At the GGA-PBEsol level, a (100) slab of AcAsOZn (P4/nmm) (8.3 Å slab) shows a CBM depth below vacuum of 2.71 eV.

According to r²SCAN, a (11-20) slab of MoN2V (P-6m2) (7.0 Å slab) has a workfunction of 4.43 eV.

According to r²SCAN, a (100)-oriented slab of AlPt8 (~8 Å slab cut parallel to {110} of the cubic parent structure, with Pd occupying the outermost Pt sites) has a workfunction of 4.70 eV.

At the MGGAC level, a (11-20) slab of AgBaP (P63/mmc) (11.1 Å slab) shows a CBM depth below vacuum of 2.79 eV.